{"formula": "monoclinic HfO2", "sg": "P21/c", "case": "Re on Hf's site, net spin 1 μB at charge -4 and 0 μB at charge -5", "xc": "DD-r²SCAN", "remark": "an unsure charge correction; such values missed their lab check", "relaxation energy (charge -4, from the geometry of charge -5) [eV]": 0.85, "Huang Rhys factor (charge -4, from the geometry of charge -5)": 23, "effective phonon energy (charge -4, along the -4/-5 configuration coordinate) [meV]": 29, "relaxation energy (charge -5, from the geometry of charge -4) [eV]": 0.80, "Huang Rhys factor (charge -5, from the geometry of charge -4)": 22, "effective phonon energy (charge -5, along the -4/-5 configuration coordinate) [meV]": 28}